We ran r2SCAN+rVV10 on Hf$_{22.3}$Ti$_{6.5}$La$_{5.5}$O$_{65.8}$ glass (remark: a learned potential made the glass) and found that its mass density (ρ) is 7.883 g/cm3, its elastic modulus is 126 GPa, its mean number of nearest neighbours around a cation is 6.38, its mean bond distance is 2.150 Å and its energy of formation from the elements is -3.67 eV/atom.
When In$_{22.1}$Sn$_{9.9}$Ga$_{6.1}$O$_{62}$ glass is calculated with r2SCAN+rVV10 (remark: a learned potential made the glass), the mass density (ρ) is 6.611 g/cm3, the elastic modulus is 112 GPa, the mean number of nearest neighbours around a cation is 5.55, the mean bond distance is 2.097 Å and the energy of formation from the elements is -1.80 eV/atom.
We ran r2SCAN+rVV10 on Hf$_{18.8}$Sc$_{17.4}$O$_{63.8}$ glass (remark: a learned potential made the glass) and found that its mass density (ρ) is 7.057 g/cm3, its elastic modulus is 149 GPa, its mean number of nearest neighbours around a cation is 6.19, its mean bond distance is 2.111 Å and its energy of formation from the elements is -3.77 eV/atom.
When La$_{19}$Ta$_{9.7}$Al$_{5.4}$Hf$_{1.8}$O$_{64.2}$ glass is calculated with r2SCAN+rVV10 (remark: a learned potential made the glass), the mass density (ρ) is 6.556 g/cm3, the elastic modulus is 87.4 GPa, the mean number of nearest neighbours around a cation is 6.22, the mean bond distance is 2.273 Å and the energy of formation from the elements is -3.51 eV/atom.
We ran r2SCAN+rVV10 on Sn$_{15.1}$Zn$_{14.3}$Ga$_{10.4}$O$_{60.2}$ glass (remark: a learned potential made the glass) and found that its mass density (ρ) is 6.037 g/cm3, its elastic modulus is 115 GPa, its mean number of nearest neighbours around a cation is 5.08, its mean bond distance is 2.009 Å and its energy of formation from the elements is -1.77 eV/atom.
We ran r2SCAN+rVV10 on amorphous Si58Ge28Li14 oxide (remark: a learned potential made the glass) and found that its mass density (ρ) is 2.890 g/cm3, its elastic modulus is 64.5 GPa, its mean number of nearest neighbours around a cation is 4.06, its mean bond distance is 1.720 Å and its energy of formation from the elements is -2.54 eV/atom.
When Y$_{25.1}$Hf$_{7.1}$Zr$_{5.3}$O$_{62.5}$ glass is calculated with r2SCAN+rVV10 (remark: a learned potential made the glass), the mass density (ρ) is 6.037 g/cm3, the elastic modulus is 120 GPa, the mean number of nearest neighbours around a cation is 6.31, the mean bond distance is 2.235 Å and the energy of formation from the elements is -3.81 eV/atom.
When GeSiTeSe glass (atomic ratio Ge:Si:Te:Se = 20:14:24:42) is calculated with r2SCAN+rVV10 (remark: a learned potential made the glass), the mass density (ρ) is 4.286 g/cm3, the elastic modulus is 17.1 GPa, the mean coordination number is 2.67, the mean bond distance is 2.442 Å and the energy of formation from the elements is -0.187 eV/atom.
When amorphous Sn50Zn50 oxide is calculated with r2SCAN+rVV10 (remark: a learned potential made the glass), the mass density (ρ) is 6.258 g/cm3, the elastic modulus is 122 GPa, the mean number of nearest neighbours around a cation is 5.19, the mean bond distance is 2.044 Å and the energy of formation from the elements is -1.70 eV/atom.
We ran r2SCAN on non-crystalline NiTaP (atomic ratio Ni:Ta:P = 56:28:16) (remark: a learned potential made the glass) and found that its mass density (ρ) is 11.53 g/cm3, its mean coordination number is 11.8, its mean bond distance is 2.603 Å and its energy of formation from the elements is -0.361 eV/atom.
We ran r2SCAN+rVV10 on Ti$_{13}$La$_{11.3}$Zr$_{10.9}$O$_{64.8}$ glass (remark: a learned potential made the glass) and found that its mass density (ρ) is 5.280 g/cm3, its elastic modulus is 108 GPa, its mean number of nearest neighbours around a cation is 6.49, its mean bond distance is 2.219 Å and its energy of formation from the elements is -3.60 eV/atom.
We ran r2SCAN+rVV10 on Si$_{22.7}$B$_{6.4}$Al$_{4.6}$La$_{1.8}$O$_{64.5}$ glass (remark: a learned potential made the glass) and found that its mass density (ρ) is 2.403 g/cm3, its elastic modulus is 52.5 GPa, its mean number of nearest neighbours around a cation is 3.97, its mean bond distance is 1.694 Å and its energy of formation from the elements is -2.95 eV/atom.
When NiN glass (atomic ratio Ni:N = 72:28) is calculated with r2SCAN (remark: a learned potential made the glass), the mass density (ρ) is 7.509 g/cm3, the mean coordination number is 9.84, the mean bond distance is 2.368 Å and the energy of formation from the elements is 0.149 eV/atom.
We ran r2SCAN+rVV10 on Si$_{26.5}$Al$_{7.1}$Li$_{1.8}$O$_{64.6}$ glass (remark: a learned potential made the glass) and found that its mass density (ρ) is 2.425 g/cm3, its elastic modulus is 74.1 GPa, its mean number of nearest neighbours around a cation is 4.00, its mean bond distance is 1.669 Å and its energy of formation from the elements is -2.97 eV/atom.
When GeAsTeSe glass (atomic ratio Ge:As:Te:Se = 25:17:14:44) is calculated with r2SCAN+rVV10 (remark: a learned potential made the glass), the mass density (ρ) is 4.562 g/cm3, the elastic modulus is 18.9 GPa, the mean coordination number is 2.65, the mean bond distance is 2.458 Å and the energy of formation from the elements is -0.0925 eV/atom.
When amorphous Si32Al28B20Zn20 oxide is calculated with r2SCAN+rVV10 (remark: a learned potential made the glass), the mass density (ρ) is 2.869 g/cm3, the elastic modulus is 66.9 GPa, the mean number of nearest neighbours around a cation is 3.92, the mean bond distance is 1.710 Å and the energy of formation from the elements is -2.71 eV/atom.
When Ga$_{13.9}$In$_{12.1}$Sn$_{11.7}$O$_{62.3}$ glass is calculated with r2SCAN+rVV10 (remark: a learned potential made the glass), the mass density (ρ) is 6.233 g/cm3, the elastic modulus is 116 GPa, the mean number of nearest neighbours around a cation is 5.33, the mean bond distance is 2.043 Å and the energy of formation from the elements is -1.85 eV/atom.
We ran r2SCAN+rVV10 on Al–La–O–N glass (22.2 at.% Al, 18.9 at.% La, 52.9 at.% O and 5.9 at.% N) (remark: a learned potential made the glass) and found that its mass density (ρ) is 4.832 g/cm3, its elastic modulus is 94.8 GPa, its mean number of nearest neighbours around a cation is 5.32, its mean bond distance is 2.210 Å and its energy of formation from the elements is -3.25 eV/atom.
We ran r2SCAN+rVV10 on In$_{27}$Al$_9$Zn$_{4.9}$O$_{59}$ glass (remark: a learned potential made the glass) and found that its mass density (ρ) is 6.062 g/cm3, its elastic modulus is 109 GPa, its mean number of nearest neighbours around a cation is 5.24, its mean bond distance is 2.077 Å and its energy of formation from the elements is -2.07 eV/atom.
When non-crystalline Ta$_4$Ni is calculated with r2SCAN (remark: a learned potential made the glass), the mass density (ρ) is 15.34 g/cm3, the mean coordination number is 12.5, the mean bond distance is 2.897 Å and the energy of formation from the elements is 0.0474 eV/atom.
When Ta$_{21.2}$Sr$_{13}$O$_{65.9}$ glass is calculated with r2SCAN+rVV10 (remark: a learned potential made the glass), the mass density (ρ) is 6.803 g/cm3, the elastic modulus is 77.0 GPa, the mean number of nearest neighbours around a cation is 6.32, the mean bond distance is 2.244 Å and the energy of formation from the elements is -3.21 eV/atom.
When Hf$_{15.8}$Si$_{9.7}$Nb$_{5.2}$Ta$_{1.6}$O$_{67.8}$ glass is calculated with r2SCAN+rVV10 (remark: a learned potential made the glass), the mass density (ρ) is 6.155 g/cm3, the elastic modulus is 105 GPa, the mean number of nearest neighbours around a cation is 5.38, the mean bond distance is 1.965 Å and the energy of formation from the elements is -3.27 eV/atom.
We ran r2SCAN+rVV10 on amorphous As22Sb18Se41S19 (remark: a learned potential made the glass) and found that its mass density (ρ) is 4.454 g/cm3, its elastic modulus is 17.8 GPa, its mean coordination number is 2.44, its mean bond distance is 2.481 Å and its energy of formation from the elements is -0.114 eV/atom.
We ran r2SCAN+rVV10 on Ta$_{16}$Nb$_{6.2}$Zr$_{4.4}$Hf$_3$O$_{70.4}$ glass (remark: a learned potential made the glass) and found that its mass density (ρ) is 6.833 g/cm3, its elastic modulus is 98.2 GPa, its mean number of nearest neighbours around a cation is 5.91, its mean bond distance is 2.012 Å and its energy of formation from the elements is -3.13 eV/atom.